How well do first-principles methods describe Tl2MoCl6 (Fm-3m)?

### Lattice constant a
| source | value | notes |
|---|---|---|
| DFT (r2SCAN) | 9.855 Å | calculated |
| lab | 9.84 Å | K2PtCl6 type |